DFT results

When CdMn2SSe2 (Imm2) is calculated with MACE-MPA-0 (machine-learned potential) (remark: not the ground state), the bulk modulus is 44 GPa.
We ran DFT (r2SCAN) on CdGa2PbAs4 (I-42m, No. 121) and found that its bulk modulus is 59 GPa.
We ran DFT (LDA) on Fe2Ga3 (P-3m1, No. 164) and found that its bulk modulus is 130 GPa.
When SnGe3Si10 (R3m, No. 160) is calculated with PET-MAD-S 1.6 (machine-learned potential), the bulk modulus is 79 GPa.